WSnS<sub>3</sub>Se [Imm2, No. 44] by DFT (LDA) → density of states within about 0.4 eV of the Fermi level 0.406 states/eV per atom
ScHf4N4 [I4/m], (001) surface, 9.0 Å film by hybrid DFT (HSE06) → theoretical band gap 0.00 eV